DFT results

ordered Hf0.5Ti0.5Te [#189] / HSE06 / theoretical bandgap energy: 0.00 eV